Mo(C6H6)2 on H-precovered Mo(110) (11.4 H/nm²), 1.75 nm² cell by rev-vdW-DF2 => closest C(ads)–Mo(surf) contact 2.26 Å, longest Mo-C bond length in the adsorbate 2.49 Å, max. C-C bond length (adsorbate) 1.48 Å